Computed values

At the PET-OMat-S (machine-learned potential) level, triclinic AgYNa<sub>2</sub>I<sub>5</sub>Br (P1) shows a formation energy of -1.31 eV/atom.